Computed values

formula; system; method; remark; harmonic vibrational wavenumber ν̃ [cm⁻¹]
dimerized Si(100)-(2×1) slab with one Si–OH and one Si–H bond per dimer (all Si–OH on the same side of the row); "band of the antisymmetric C-H stretch of CH2 bonded to C and N (mixed with the antisymmetric C-H stretch of CH3 bonded to N; the higher in wavenumber of 2 such; one mode per cell) at the reacting site after the step O-H* + Hf(NEtMe)4 → O-Hf(NEtMe)3* + HNEtMe, computational cell 1.2 nm² in area"; PBEsol; the product may have lower forms; 2926
SiO2(101) (α-cristobalite, 4.9 single silanols/nm²); band of the antisymmetric Mo-Cl stretch of Cl bonded to Mo (one mode per cell) at the reacting site after the step O-MoCl4* + H2O + H2O → O-MoCl3(OH)* + HCl + H2O (earlier: MoCl5 binds at O-H and loses Cl as HCl), computational cell 1.6 nm² in area; PBEsol; "such values missed their lab check in r2SCAN+rVV10; the product may have lower forms; less sure, as it couples to atoms that were held"; 376